Computed values

compound; space group; system; method; remark; result
HfSn4SSe9; -; substitutional chlorine impurity at the selenium site (site 2 of 9) in a sheet, 1 out of 18; r2SCAN meta-GGA; doubtful; "net spin moment of the cell 0.333 μB; largest spin moment on one atom 0.025 μB"
V4Mo; R-3m; -; HSE12s; -; density of states within about 0.2 eV of the Fermi level 1.186 states/eV per atom
tetragonal Ta-Mo-Ru-Co compound TaMo3Ru10Co2; I4/mmm, tetragonal; -; DFT (PBEsol); -; "density of states within about 0.4 eV of the Fermi level 0.984 states/eV per atom; energy of mixing from Ta2Ru5Co and Mo2Ru5Co in the P4/mmm structure -4.202 meV/atom"
trigonal InGaAlSb3 (indium gallium aluminum antimonide); P3m1, trigonal; substitutional mercury impurity at the indium site (site 1 of 2), 1 out of 6; r2SCAN meta-GGA; -; "lattice constant a 4.435 Å; lattice constant c 21.82 Å; mean distance from the doped site to its 4 nearest neighbours 2.760 Å; change in volume per atom -0.367 %"
cubic magnesium telluride; F-43m, cubic; substitutional phosphorus impurity at the tellurium site, 1 out of 16; DFT-LDA; doubtful: it includes the strain energy of another functional's geometry; substitution energy 2.2 eV
orthorhombic Zr-Au compound ZrAu3; Pmmn, orthorhombic; (100) face, 12.0 Å thin film; r2SCAN+SOC; -; calculated band gap 0.0 eV
MoPt3Ni3; P63/m; -; r2SCAN meta-GGA; -; "lattice constant a 7.056 Å; lattice constant c 4.317 Å; density 15.30 g/cm³; mean distance to the nearest neighbour 2.548 Å; shortest distance between two atoms 2.530 Å"
tetragonal Ca-Pt-Pd-Ga compound CaPtPdGa2; I-4m2, tetragonal; substitutional tin impurity at the gallium site, 1 out of 10; r2SCAN meta-GGA; -; density of states within about 0.4 eV of the Fermi level 0.472 states/eV per atom
trigonal TaMoS3Se; P-3m1, trigonal; neutral sulfur monovacancy (site 1 of 3), 36-atom cell, μ_i = μ_i(pure element); r2SCAN+rVV10; -; formation energy 3.6 eV
tetragonal Ti-Nb compound Ti4Nb3; I4/mmm, tetragonal; (101) face, 9.7 Å thin film; r2SCAN meta-GGA; -; density of states within about 0.2 eV of the Fermi level 1.485 states/eV per atom
rhombohedral Fe-Ni compound Fe4Ni; R-3m, rhombohedral; (10-11) face, 8.4 Å thin film; r2SCAN+rVV10; -; "density of states within about 0.2 eV of the Fermi level 0.867 states/eV per atom; spin polarisation near the Fermi level -67.14 %; largest spin moment on one atom 3.118 μB"
rock-salt zirconium(III) nitride; -; -; MS-B86bl; -; density of states within about 0.4 eV of the Fermi level 0.324 states/eV per atom
HfAgZn; P-62m; (10-10) surface, 6.7 Å film; HSE06 hybrid DFT; -; calculated band gap 0.0 eV
rhombohedral Ba2MgB2O6; R-3m, rhombohedral; substitutional zinc impurity at the boron site, 1 out of 8; DFT (PBEsol); -; "net spin moment of the cell 0.997 μB; largest spin moment on one atom 0.177 μB"
monoclinic Sr-In-Al compound Sr3In4Al2; C2/m, monoclinic; -; MACE-MPA-0 (machine-learned potential); -; formation energy -0.4 eV per atom
rhombohedral Ta-Cr compound Ta4Cr9; R-3m, rhombohedral; neutral carbon interstitial, 52-atom supercell; r2SCAN meta-GGA; -; largest shift of a host atom 0.413 Å
MgCd3STe3; R3m; -; DFT (PBEsol); -; lowest optical phonon at the zone centre (negative if imaginary) 22.44 cm⁻¹
CrP4; -; (001) film, about 11 Å thick; vdW-DF-cx; -; "density of states within about 0.2 eV of the Fermi level 0.349 states/eV per atom; spin polarisation near the Fermi level 13.39 %; largest spin moment on one atom 1.230 μB"
hexagonal ordered GaTe0.5S0.5; P6_3mc, hexagonal; two-dimensional structure, number of layers: 2; HISS+SOC; doubtful; ionization potential 4.7 eV
rhombohedral Sc2GeS; R-3m, rhombohedral; -; PET-OMat-S (machine-learned potential); -; volume 20 Å³ per atom
triclinic HfTi2VSi8 (hafnium titanium vanadium silicide); P1, triclinic; neutral silicon monovacancy (next to 2 Hf, 2 Si and 4 Ti), 36-atom cell, μ_i = μ_i(pure element); DFT (PBEsol); -; formation energy 0.9 eV
monoclinic MgAg2SiTeS3; Cm, monoclinic; -; r2SCAN meta-GGA; -; formation energy -0.6 eV per atom
Rb2CuVS4; Fddd; (010) surface, 16.6 Å film; HSE12s; -; electron affinity 3.3 eV
YInGa2Al2N6; C2; -; DFT-LDA; -; mean electron effective mass 0.24 electron masses
monoclinic Ta-W-Mo compound TaW2Mo8; C2/m, monoclinic; -; r2SCAN meta-GGA; -; volume 16 Å³ per atom
tetragonal Cd4OF6; P4_2/nmc, tetragonal; -; HSE06 hybrid DFT; -; "calculated widest gap near the Fermi level 3.692 eV; calculated gap between filled and empty levels 3.692 eV"
hexagonal Y3PtAl3Si2 (yttrium platinum aluminum silicide); P-62m, hexagonal; (10-10) face, 5.9 Å thin film; r2SCAN meta-GGA; -; surface energy 1.3 J/m²
tetragonal Ti-V compound TiV3; P4/nmm, tetragonal; (100) face, 8.9 Å thin film; DFT-LDA; doubtful: it includes the strain energy of another functional's geometry; surface energy 2.5 J/m²
rhombohedral strontium diiodide; R-3m, rhombohedral; -; r2SCAN+D4; -; calculated smallest direct gap 4.647 eV
tetragonal Ba-Pt-Al compound BaPt2Al2; P4/nmm, tetragonal; (100) face, 6.6 Å thin film; HSE03+SOC; -; work function 3.4 eV
tetragonal Y-Ru-Pt compound Y4RuPt3; P4/mmm, tetragonal; neutral platinum monovacancy (site 2 of 2), 32-atom cell, μ_i = μ_i(pure element); SevenNet-l3i5 (machine-learned potential); -; formation energy 1.8 eV
FePt5; C2/m; -; r2SCAN meta-GGA; -; net magnetic moment 0.8 μB per atom